crystal  symmetry  theory  ion-clamped dielectric constant  refractive index n  birefringence  below-bandgap Fresnel reflectance  α_el [Å³ per formula unit]  observed
Mg2HgZn2Se5  I-4m2  hybrid DFT (HSE06)  5.74  2.40  0.061  0.169  36.7  -
NaClO4  Pnma  hybrid DFT (HSE06)  2.17  1.47  0.021  0.037  5.11  NaClO4 (Cmcm): size of the birefringence = 0.012; NaClO4 (orthorhombic, Cmcm): refractive index = 1.4617 (at 589 nm)
ZnMn(SeO4)2  I-4m2  hybrid DFT (HSE06)  3.34  1.83  0.114  0.086  14.9  -
MoO2(HPO4)·H2O  P21/m  hybrid DFT (HSE06)  2.75  1.66  0.129  0.061  12.1  -